Simulation summary

Ag16BiAl7B8Se32 [P1] was studied in r²SCANh, where its calculated band gap equals 2.1 eV. Within DD-r²SCANH with spin-orbit coupling, Y2BeAlBO7 [P21] is found to have a calculated band gap of 8.3 eV. Cd4TeSeS2 [I-42m] was studied in DD-RSH-CAM with spin-orbit coupling, where its calculated band gap equals 1.9 eV. Within DD-r²SCANH with spin-orbit coupling, Sr2SnSe3 [C2/c] is found to have a calculated band gap of 2.4 eV. Within hybrid DFT (HSE06), Si3As4Te12 [I-43d] is found to have a calculated band gap of 2.2 eV. K8Tl3Ta2O6F9 [I4mm] was studied in DD-RSH-CAM with spin-orbit coupling, where its calculated band gap equals 4.7 eV. Within G0W0 with spin-orbit coupling, BiAl(BO3)2 [P-31c] is found to have a calculated band gap of 5.3 eV. FeCo7Si16 [Fm-3m] was studied in DFT (r2SCAN), where its calculated band gap equals 0.0 eV.